crystal, symmetry, system, functional, remark, configurational energy (Imm2 ordering taken as zero) [meV atom⁻¹]
Ga5N2P2As, No. 22, -, DFT-r2SCAN, -, -3.499
PdRb2SSe, No. 12, "C2/m chemical order, 100% hetero-pairs", DFT-PBEsol, -, 0.687
CdPb2S2Se, No. 5, -, r2SCAN+SOC, doubtful: it includes the strain energy of another functional's geometry, 2.061
Hg3S2Te, Cc, Cc order, DFT-PBEsol, doubtful: it relaxed to a cell whose proportions differ from the given one's by over 8%, -2.165
InNi2Co2U, No. 6, -, DFT (LDA), doubtful: it includes the strain energy of another functional's geometry, -2.580
KNaCu2S2, Cm, Cm order with 64% unlike pairs, PET-OMat-S (machine-learned potential), -, -0.035
Al2YLaO6, No. 51, "Pmma chemical order, 33% hetero-pairs", TPSS, doubtful: it includes the strain energy of another functional's geometry, 0.041
In2AsPS6, Pmmm, -, DFT-HSE06, -, 0.336
LaCoNiGa5, C2/c, -, DFT-HSE06, doubtful: it includes the strain energy of another functional's geometry, -2.087
In2Sc2YN5, No. 12, -, DFT-HSE06, doubtful: it includes the strain energy of another functional's geometry, -6.240
Cd3S2Te, Cm, Cm order, DFT-r2SCAN, -, 0.000
TcTlCsFCl5, No. 105, -, HISS, doubtful: it includes the strain energy of another functional's geometry, -1.428
antimony arsenide, No. 51, "Pmma chemical order, 67% hetero-pairs", r2SCAN+rVV10, doubtful: it includes the strain energy of another functional's geometry, 49.98
Zr2SrBaO6, No. 51, "Pmma chemical order, 33% hetero-pairs", DFT-r2SCAN, -, -1.397
Cd2RbCsSbAs, No. 38, -, DFT-HSE06, -, -3.017
Pd5Ag3, No. 12, "C2/m chemical order, 46% hetero-pairs", rev-vdW-DF2, doubtful: it includes the strain energy of another functional's geometry, -9.686